DFT results

Calculations on Ni<sub>5</sub>Pt<sub>2</sub>Mn in Cmmm, orthorhombic with MACE-MPA-0 (machine-learned potential) yield a bulk modulus K of 199 GPa. Calculations on Sc3Au2In in P4/mmm with DFT (PBEsol) yield a bulk modulus K of 98 GPa. Calculations on TiW<sub>3</sub>C<sub>2</sub>Ge<sub>2</sub> in P3m1, trigonal with PET-MAD-S 1.6 (machine-learned potential) yield a bulk modulus K of 186 GPa. With r2SCAN meta-GGA, we obtain for MgBaPH in P4/nmm, tetragonal a bulk modulus K of 43 GPa. With DFT (PBEsol), we obtain for Ni<sub>3</sub>Ru in Pm-3m, cubic a bulk modulus K of 259 GPa. Calculations on IrIn2 in Fm-3m with BLYP yield a bulk modulus K of 86 GPa. Calculations on Au<sub>6</sub>La<sub>2</sub>Si in P-3m1, trigonal with PET-MAD-S 1.6 (machine-learned potential) yield a bulk modulus K of 96 GPa. Calculations on TiGdO<sub>3</sub> in P6<sub>3</sub>/mmc, hexagonal with MACE-MPA-0 (machine-learned potential) yield a bulk modulus K of 161 GPa.